Computed values

DFT-r2SCAN predicts that Zn and Zr co-doped wurtzite GaN (25% and 25% of cation sites, respectively) (stress-free, one quasi-random Ga24Zn12Zr12N48 cell, lowest unconstrained path found for polarization reversal in 48 formula units) (remark: not checked against measurements) has a transition-state energy for polarization switching, relative to the initial polar state of 66.5 meV per formula unit.
DFT (LDA) gives w-Zn0.67Mg0.33O with 8.33% Y and 4.17% compensating vacancies on the cation sublattice (stress-free, one quasi-random Zn26Mg16Y4O48 cell, uniform polarization reversal through the layered hexagonal structure) (remark: not checked against measurements; includes an atom's hop to another site) a transition-state energy for polarization switching, relative to the initial polar state of 50.1 meV per formula unit and a ΔE between final and initial polarization states, E_final − E_initial, with dopants kept on their original sites of 2.8 meV per formula unit.